Computed values

Tantalum replacing titanium (site 1 of 3) in Ge1 Ti5 (C2/m, monoclinic) (1 in 30) was studied in r²SCAN, where its substitution energy equals 0.54 eV.
Cadmium replacing iridium (site 2 of 2) in Ir1 Ta1 (Pmma, orthorhombic) (1 in 12) was studied in PET-OMAD-S (machine-learned potential), where its substitution energy equals 2.29 eV.
Sn substituting for Zn in Sc4Ru2ZnGa (R-3m) (1 in 4) was studied in SG4 (remark: doubtful: it includes the strain energy of another functional's geometry), where its substitution energy equals -0.49 eV.
Lead replacing barium in Ba1 Hg1 S4 Sn1 (Ama2, orthorhombic) (1 in 4) was studied in HSE, where its substitution energy equals 4.28 eV.
Fluorine replacing nitrogen in Ti2ZnN MAX phase (1 in 8) was studied in HSE, where its substitution energy equals 1.65 eV.
Ag substituting for Se (site 2 of 3) in HfSe3 (P21/m) (1 in 24) was studied in HSE (remark: doubtful: it includes the strain energy of another functional's geometry), where its substitution energy equals 0.66 eV.
Within HSE, cobalt replacing platinum in Ba1 Pt1 Sr1 (F-43m, cubic) (1 in 8) (remark: doubtful: it includes the strain energy of another functional's geometry) is found to have a substitution energy of 4.36 eV.
Within SevenNet-l3i5 (machine-learned potential), Pb substituting for Ti (site 2 of 2) in HfZrTi2N4 (P4mm) (1 in 8) is found to have a substitution energy of 6.80 eV.
Tin replacing tungsten in Rh3 W1 (P63/mmc, hexagonal) (1 in 6) was studied in HSE, where its substitution energy equals -0.26 eV.
Pb substituting for Zr in Hf2ZrTiN4 (P4/mmm) (1 in 4) was studied in r²SCAN, where its substitution energy equals 8.07 eV.
Sb substituting for Si (4-fold site) in Ca2Rh4AlSi3 (C222) (1 in 9) was studied in r2SCAN+SOC (remark: doubtful: it includes the strain energy of another functional's geometry), where its substitution energy equals 0.41 eV.
Carbon replacing nitrogen (site 1 of 5) in Al5 As1 In1 N5 (P3m1, trigonal) (1 in 15) was studied in HSE (remark: doubtful), where its substitution energy equals 1.89 eV.
Within HSE, Cd substituting for Ta in Ta3Sn (Pm-3n) (1 in 24) is found to have a substitution energy of 1.06 eV.
Within GGA-PBEsol, Y substituting for Sr (8-fold site) in SrHfO3 (Cmcm) (1 in 8) is found to have a substitution energy of 1.36 eV.
P substituting for O in BaBi2O6 (P-31m) (1 in 18) was studied in HSE (remark: doubtful: it includes the strain energy of another functional's geometry), where its substitution energy equals 2.10 eV.
Within PET-MAD-S 1.6 (machine-learned potential), lutetium replacing yttrium (17-fold site) in Ag3 Ga8 Y3 (C2/m, monoclinic) (1 in 6) is found to have a substitution energy of 0.37 eV.
Within r2SCAN+rVV10, iridium replacing nickel in wolframite-type nickel molybdate (1 in 4) (remark: not the ground state; doubtful: it includes the strain energy of another functional's geometry) is found to have a substitution energy of 2.23 eV.
Within r2SCAN+SOC, lanthanum replacing yttrium (next to 6 S) in S2 Se1 Y3 (P-3m1, trigonal) (1 in 12) is found to have a substitution energy of -0.27 eV.
Within HSE, Bi substituting for As (site 3 of 3) in Ga7P2As5 (I-4m2) (1 in 10) (remark: doubtful: it includes the strain energy of another functional's geometry) is found to have a substitution energy of 1.41 eV.
Ni substituting for Fe in Rh2O3(II)-type Fe2O3 (Pbcn) (1 in 16) was studied in GGA-PBEsol (remark: doubtful), where its substitution energy equals 0.74 eV.
Chromium replacing molybdenum (site 1 of 3) in C2 Mo3 N3 Ta2 (P3m1, trigonal) (1 in 12) was studied in PET-OMat-S (machine-learned potential), where its substitution energy equals 0.49 eV.
Within PET-MAD-S 1.6 (machine-learned potential), phosphorus replacing boron in B1 Mg1 Pt1 Rh2 (P4/mmm, tetragonal) (1 in 8) is found to have a substitution energy of 0.89 eV.
Within r²SCAN, aluminum replacing iron in Fe1 V3 (Pm-3n, cubic) (1 in 8) is found to have a substitution energy of -0.47 eV.
Rhodium replacing cobalt in Co1 Ga2 Ir1 (P4/mmm, tetragonal) (1 in 8) was studied in r²SCAN (remark: doubtful), where its substitution energy equals -1.01 eV.
Cobalt replacing nickel (site 1 of 2) in Al4 Ni3 Rh1 (P4/mmm, tetragonal) (1 in 12) was studied in HSE, where its substitution energy equals 0.74 eV.
Within r²SCAN, cadmium replacing mercury in Ge1 Hg1 I6 K2 (R3, rhombohedral) (1 in 4) is found to have a substitution energy of -0.86 eV.
Within HSE, antimony replacing tellurium (next to 2 Pb and 4 Sn) in Pb1 Sn3 Te4 (Cmmm, orthorhombic) (1 in 16) is found to have a substitution energy of 1.02 eV.
P substituting for Ge in GeSi7 (P2/c) (1 in 4) was studied in MACE-MPA-0 (machine-learned potential), where its substitution energy equals -0.08 eV.
Scandium replacing niobium in Ir1 Nb1 (P4/mmm, tetragonal) (1 in 16) was studied in GGA-PBEsol, where its substitution energy equals -0.22 eV.
Li substituting for Ge (site 1 of 2) in 4H-Ge (P63/mmc) (1 in 32) was studied in r²SCAN (remark: doubtful), where its substitution energy equals 1.59 eV.
Within r2SCAN+SOC, zirconium replacing copper (site 2 of 2) in kesterite Cu2ZnGeTe4 (1 in 8) (remark: doubtful: it includes the strain energy of another functional's geometry) is found to have a substitution energy of -0.04 eV.
Within GGA-PBEsol, iridium replacing cobalt in Co4 Pt1 Ti1 (F-43m, cubic) (1 in 16) is found to have a substitution energy of 0.32 eV.